1. beta-Si3N4, interstitial Ti atom (Ti_i), in the growth that favours it most, with chemical potentials relative to the elements of -1.67 eV for Ti: r2SCAN with HSE06 band edges (remark: a lower state may be missing; not checked against measurements) formation energy at the VBM for charge state +2 -1.33 eV, formation energy at the VBM for charge state +1 1.36 eV, formation energy at the VBM for charge state 0 6.30 eV, formation energy at the VBM for charge state -1 11.62 eV, formation energy at the VBM for charge state -2 18.03 eV, defect formation enthalpy with the Fermi energy at midgap 4.24 eV
2. wurtzite-structured AlN(0001) thin film with ruthenium (0001) top and bottom electrodes shorted together, 6 cation planes thick, hcp Ru strained to fit the film, abrupt single-domain model: TASK on r2SCAN+rVV10 geometries (remark: the same calculation in HSE06 missed its lab check; the film is so thin that its interfaces distort its middle; sensitive to the k-mesh) electron Schottky barrier height with polarization pointing away from the interface 3.90 eV, conduction-band offset from the electrode Fermi level (P toward the interface) 4.02 eV, φBp at the interface where P points from the electrode into the film 2.12 eV, hole Schottky barrier height with polarization pointing toward the interface 1.99 eV
3. Sc in place of Al paired with O in place of N at the 180° domain wall on (10-10) in wurtzite AlN, the zigzag inversion boundary IDB*, charge +1, defect at (0.333, 0.667, 0) and (0.667, 0.333, 0) of the non-polar parent's cell, one defect per 93 Å² of wall, wall moving held flat: r2SCAN on r2SCAN+rVV10 geometries (remark: not checked against measurements; uncorrected for its images' field, which can attract the wall) domain-wall step barrier through the defect, easier direction 2.495 eV, barrier to the wall stepping through the defect in the less favourable direction 2.514 eV, highest overall energy barrier for domain-wall motion past the defect in the easier direction 3.226 eV, overall barrier to wall passage through the defect, higher-barrier direction 3.283 eV
4. a-InGaZnO (In:Ga:Zn = 2:2:1), Ga atom (bonded to 5 O at 1.82 to 2.10 Å), defect-free, quenched sample 7: LAK on r2SCAN geometries (remark: such values missed their lab check; a learned potential made the glass) gallium-71 quadrupolar coupling C_Q 13.5 MHz
5. gas-phase ligand exchange Rh(cod)Cp + Al(CH3)3 → Rh(CH3)(cod) + Al(CH3)2Cp, cod: 1,5-cyclooctadiene: r2SCAN-D4//ωB97X-D3(BJ) (remark: not checked against measurements) H(TS) − ΣH(isolated starting reactants) at 298 K for step 1 of 2 on the singlet path 52.6 kJ/mol
6. reaction Rh(Me-amd)* → Rh* + Me-amd* on Al/Rh-terminated RhAl(110), Me-amd: N,N'-dimethylacetamidinate: r2SCAN+rVV10//rev-vdW-DF2 (remark: this method puts whole depositions too far uphill) reaction energy for separately adsorbed reactants and products -0.06 eV
7. amorphous SiO2 with 4.1 OH/nm², reaction Ru(tmm)(CO)3 → Ru(tmm)(CO)2* + CO (Ru(tmm)(CO)3 = tricarbonyl(trimethylenemethane)ruthenium) at a full inhibitor layer of benzotriazole (bound by benzotriazole + OH* → C6H4N3* + H2O; 2.1 per nm²), 1.45 nm² cell: ωB97M-V//r2SCAN+rVV10 (remark: not checked against measurements; an unconfirmed saddle; one patch of a glass that a learned potential made; the slab has a lower form) saddle-point energy relative to the isolated reactants 1.17 eV, transition-state energy relative to the adsorbed state 2.04 eV, ΔETS, inhibited minus uninhibited surface, each at its best site 0.33 eV
8. substitutional Si on Al sites at the θ-CuAl2 (101)[010] symmetric tilt boundary, 4.34 solute atoms per nm²: r2SCAN + Landauer transport (remark: this method missed its lab check on pure metals' clean boundaries; a lower structure of the clean boundary exists; may not be converged) ΔRA relative to the clean boundary 0.125 fΩ m², AR 0.793 fΩ m², 1 − T̄ (T̄ = mean electron transmission probability) 43.7 %, Landauer conductance divided by cross-sectional area 0.5503 ×10¹⁵ S/m²
9. single layer of WS2, recoil ejection of S from the surface, kick 25° from the outward normal at a random open azimuth to the S atom, which has 3 S-W bonds to the surface and is outermost, 1.39 nm² cell at 0 K, one trajectory after a recoil of 6.614 eV: r2SCAN molecular dynamics instantaneous Ek of S in the surface-normal direction at 234.42 fs 0.08 eV
10. amorphous HfO2 with 6.7 OH groups/nm², N atom (bonded to 2 C and Sn; accepting an H bond from O) of intact adsorbed Sn(NMe2)4, coverage 0.84 per nm²: r2SCAN on r2SCAN+rVV10 geometries (remark: one small patch, and a learned potential made the glass; at best metastable, as a reacted form is lower; a bond of the surface opens) ground-state QTAIM charge of N -1.25 e, N Bader charge (core-hole state, incl. hole charge) -1.19 e, screening electrons gained by the adsorbate with the core hole (Bader count, which overstates charge transfer) 0.16
11. W [Im-3m, no. 229], [1-11]-oriented step edge on the (110) face, unreconstructed, one layer high, from the vicinal (6 5 -1) surface with terraces 14.2 Å wide, for the W atom with 8 neighbours within 3.28 Å: PBEsol outward displacement from the bulk position normal to the vicinal surface -0.18 Å, mean bond-length relaxation (d − d_bulk)/d_bulk -2.6 %, occupied d-band center relative to the Fermi level -2.25 eV
12. gaseous SiCl(OMe), name: chloro(methoxo)silicon: CCSD(T)//ωB97X-D3(BJ) (remark: not checked against measurements) vertical IE 9.80 eV, adiabatic ionization energy 9.15 eV, adiabatic EA 0.41 eV, vertical detachment energy (VDE) of the anion 0.87 eV
13. dimer-reconstructed Si(100)-(2×1) surface with each dimer atom capped by one Cl, etch step (*Ge)SiCl3 + HCl(g) → *GeH + SiCl4(g) (HCl breaking the last Si-Ge back bond; once the site has reacted with 2 Cl2; Ge in place of two of the site's Si neighbours), 1.18 nm² cell: transition-state theory on r2SCAN+rVV10 (remark: this method missed its lab check on barriers; a higher saddle may lie on the way; a lower path may exist; includes the strain of a crowded layer; other bonds change too) log10(rate/s⁻¹) per free site, from the gas at 1 Torr and 25 °C -3.1, log10(rate/s⁻¹) per free site, from the gas at 1 Torr and 250 °C -0.4, log10(rate/s⁻¹) per free site, from the gas at 1 Torr and 600 °C 1.2
14. F⁻ + MoHF2⁺ ion-pair channel of gas-phase MoHF3 under electron impact: ωB97M-V//ωB97X-D3(BJ) (remark: not checked against measurements) 0 K thermochemical threshold energy 10.87 eV
15. gaseous MoOFCl⁻, doublet, anion of: chlorofluorooxomolybdenum: ωB97M-V//ωB97X-D3(BJ) electronic energy of the quartet relative to the doublet 0.37 eV
16. isolated neutral I–Bi atom pair, lowest electronic state found, head-on collision, by centre-of-mass energy: scalar-relativistic r2SCAN (remark: not checked against measurements; lacks spin-orbit coupling, which matters here) r_min at 1 eV 2.199 Å, r_min at 3 eV 2.100 Å, r_min at 10 eV 1.902 Å, r_min at 30 eV 1.648 Å, r_min at 100 eV 1.333 Å
17. non-crystalline Ga-Zn oxide of metal composition Ga:Zn = 1:2, O atom (of a hydroxyl; neighbours Ga at 1.86 Å (which has 5 O), Zn at 2.17 Å (4 O), Zn at 2.28 Å (4 O); H at 0.993 Å; 0.99 Å from the defect) at interstitial H (charge -1; as a hydroxyl; nearest metals Ga at 2.4 Å, Zn at 2.5 Å, Zn at 2.5 Å, Zn at 2.6 Å and Zn at 3.0 Å): LAK ΔSCF on r2SCAN geometries (remark: a learned potential made the glass; it may ionize in a larger cell; metals trap two of the electrons, and in HSE06 such forms are almost never as stable as charge +1; without the cell's charged background, about 0.2 eV higher per unit of positive charge) O 1s core-level binding energy shift relative to the O average in the defect-free film 0.38 eV
18. C14 Os2Y, r2SCAN structure: PBEsol + Boltzmann transport with a constant mean free path (remark: the same calculation in r2SCAN missed its lab check) apparent carrier density 1/(e·abs(⟨RH⟩)) at 295 K 4.43 ×10²² cm⁻³, Hall mobility per nm of mean free path at 295 K 1.38 cm² V⁻¹ s⁻¹
19. a-InGaZnO (In:Ga:Zn = 2:1:1), O atom (bonded to 2 In, 1 Ga and 1 Zn; 3.96 Å from the defect) at interstitial H (charge -1; as a hydroxyl; nearest metals Zn at 2.4 Å, Zn at 2.5 Å, In at 2.6 Å, In at 2.8 Å and In at 3.0 Å): HSE06 on r2SCAN geometries (remark: such values missed their lab check; a learned potential made the glass; metals trap two of the electrons, and in HSE06 such forms are almost never as stable as charge +1) ¹⁷O C_Q 1.64 MHz
20. w-AlN, B-for-Al substitution (B_Al), charge +1, spin 1/2, about Cs symmetry, nucleus: N with 1 B at 1.53 Å and 3 Al at 1.96 to 1.98 Å, 3.21 Å from the atom with the most spin, mean of 2 alike: HSE06 integrated p spin density inside the atomic PAW sphere 0.011 electrons
21. H transfer from adsorbed CHNH to the Mo/Si-terminated tetragonal MoSi2(110) surface to give HCN* and H*: optB88-vdW//rev-vdW-DF2 (remark: not checked against measurements) reaction energy for separately adsorbed reactants and products 0.30 eV
22. the gas-phase dissociative ionization e⁻ + SbFCl → SbF + Cl⁺ + 2 e⁻: CCSD(T)//ωB97X-D3(BJ) (remark: not checked against measurements) 0 K thermochemical threshold energy 16.16 eV
23. gaseous RuF3Cl, name: chlorotrifluororuthenium: ωB97M-V without VV10//ωB97X-D3(BJ) (remark: a ground state's spin is unsure) molecular dipole moment 0.97 D
24. hydrogen interstitial (H_i) in a-In-Ga-Zn-O with In:Ga:Zn = 2:1:2, 161-atom sample no. 5: DD-PBE0 + transition-state theory with r2SCAN prefactors (remark: a learned potential made the glass; the activation energy is too high, to judge by measurements) activation energy of the defect diffusion coefficient, charge +1, 100–400 °C 1.40 eV, log10 of the diffusion pre-exponential factor D0 in cm²/s, charge state +1, 100 to 400 °C -1.5
25. H2 adsorbed on Ru(0001) already carrying 9.8 CO adsorbates per square nanometre, 1.02 nm² cell: rev-vdW-DF2 (remark: this method missed its lab check on clean surfaces; it may split as it lands) change in adsorption energy relative to the clean surface (positive = weaker binding) 0.12 eV
26. bare RuAl(110), Cl atom (bonded to Al and 2 Ru of the surface; one of 2 alike) of reacted SiMe2Cl2 (split into C2H6Si (on Ru) and 2 × Cl (on Al and Ru)), coverage 1.00 per nm²: r2SCAN ΔSCF on r2SCAN+rVV10 geometries (remark: not checked against measurements; other products may be lower) core-level Cl 2p3/2 binding-energy shift (relative to Cl bonded to Si in gaseous SiMe2Cl2, after adding the adsorbate-free surface's work function) -2.24 eV, initial-state part of the Cl 2p3/2 shift (relative to Cl bonded to Si in gaseous SiMe2Cl2, after adding the adsorbate-free surface's work function) 1.06 eV, final-state (screening) part of the Cl 2p3/2 shift (relative to Cl bonded to Si in gaseous SiMe2Cl2, after adding the adsorbate-free surface's work function) -3.30 eV
27. the gas-phase dissociative electron attachment e⁻ + MoOF2 → MoOF⁻ + F: ωB97M-V//ωB97X-D3(BJ) (remark: not checked against measurements) 0 K thermochemical threshold energy 4.20 eV
28. gas-phase ion-pair formation e⁻ + HfCl(OMe)3 → HfCl(OMe)2⁺ + OCH3⁻ + e⁻: B2GP-PLYP-D3(BJ)//ωB97X-D3(BJ) (remark: not checked against measurements) 0 K thermochemical threshold energy 10.20 eV
29. atomic H on I-precovered Rh(111) (3.0 I/nm²), 1.01 nm² cell: rev-vdW-DF2 (remark: this method missed its lab check on clean surfaces) ΔE_form, H2(g) reference -0.49 eV, change in adsorption energy relative to the clean surface (positive = weaker binding) 0.03 eV
30. the reaction CH* → C* + H* on Ni/Si-terminated NiSi(111) precovered with 7.8 Si per nm², 1.16 nm² cell: optB88-vdW//rev-vdW-DF2 (remark: not checked against measurements; the surface itself rearranges) reaction energy for separately adsorbed reactants and products 0.47 eV
31. gaseous InF2Cl, name: chlorodifluoroindium: binary-encounter-Bethe (BEB) theory on Hartree-Fock orbitals with an ωB97M-V threshold (remark: not checked against measurements) total electron-impact ionization cross section at 15 eV 0.356 Å², total electron-impact ionization cross section at 20 eV 1.76 Å², total electron-impact ionization cross section at 30 eV 4.14 Å², total electron-impact ionization cross section at 50 eV 6.71 Å², total electron-impact ionization cross section at 70 eV 7.67 Å², total electron-impact ionization cross section at 100 eV 7.98 Å²
32. vacancy-compensated La-doped ZrO2 (monoclinic, P21/c) with 12.5% La on cation sites and 3.12% vacancies on O sites, stress-free, one quasi-random Zr28La4O62 cell: r2SCAN+rVV10 (remark: not checked against measurements) isotropic aggregate bulk modulus, (KV + KR)/2 167 GPa, shear modulus (Voigt–Reuss–Hill average) 77 GPa